Computed values

Tl2KGaF6 (space group Fm-3m) by LDA => calculated bandgap 4.3 eV